Calculated properties

1. orthorhombic Hf₂Ni₂Cu (Immm): r²SCAN density of states at the Fermi level 0.67 per eV per atom
2. TaPd7Pt4 (P-1): r²SCAN 5d-projected electron count per Ta site in the occupied bands 3.6, tantalum 5d band centre (filled states only, Fermi level at zero) -3.67 eV, 4d-projected electron count per Pd site in the occupied bands 9.3, palladium 4d band centre (filled states only, Fermi level at zero) -2.84 eV, 5d-projected electron count per Pt site in the occupied bands 9.0, platinum 5d band centre (filled states only, Fermi level at zero) -3.22 eV
3. monoclinic Sr₃Pd₂Ag₄ (C2/m): r²SCAN C46 2.0 GPa
4. trigonal ordered Rb₁.₅Na₀.₅RuO₄ (P-3m1): r²SCAN maximum sphere-projected spin moment 0.78 Bohr magnetons
5. rhombohedral Sc₆Mg₇ (R-3m): r²SCAN ε_1 at 633 nm -5.1, imaginary part of the relative permittivity at 633 nm 11
6. monoclinic Ba₃V₄O₁₃ (C2/c): r²SCAN shifted to the HSE06 gap absorption threshold for vertical transitions at α = 1 μm⁻¹ 4.62 eV, computed offset of the absorption onset above the band gap 0.05 eV, absorption threshold for vertical transitions at α = 10 μm⁻¹ 5.08 eV, direct optical absorption coefficient α at λ = 589 nm 0.00 per μm, ideal solar cell efficiency η (thickness L = 0.5 μm, direct absorption) 0.0 %
7. orthorhombic TaAl₂ (Cmcm): r²SCAN volume per atom 16.2 Å^3/atom
8. rhombohedral Ba₄HfS₆ (R-3c): r²SCAN+rVV10 electron DOS mass m_de 5.5 m_e, conduction-band effective DOS at 300 K 3.2e+20 cm⁻³, energy difference between the first and second conduction bands 0.18 eV, effective hole mass 2.6 m_e, m_dh* 4.2 m_e, effective density of states at the valence band edge at 300 K 2.2e+20 cm⁻³
9. InTa3Se6 (P63/mcm): r²SCAN+rVV10 ΔE_f -0.86 eV per atom
10. rhombohedral Bi₂NiTiO₆ (R3): r²SCAN+U K_0 112 GPa
11. monoclinic AgV₆O₁₅ (Cm): r²SCAN+U μ_0M_s 0.045 T, P(E_F) 100 %
12. orthorhombic CaLaIrCu (Amm2): r²SCAN reflectance (λ = 450 nm) 42 %, reflectance (λ = 550 nm) 53 %, reflectance (λ = 633 nm) 53 %, reflectance (λ = 650 nm) 52 %